Computed values

With HSEsol, we obtain for ThSi2-type BaGe2 a formation energy of -0.55 eV/atom.
With PBE0, we obtain for cubic Laves phase LaAl2 (#227) an isotropic shear modulus of 48.0 GPa, an isotropic Young's modulus of 117 GPa, an isotropic Poisson's ratio of 0.223, an elastic constant C11 of 152 GPa, an elastic constant C12 of 30.0 GPa and an elastic constant C13 of 30.0 GPa. When it is measured, the C11 is 144 GPa.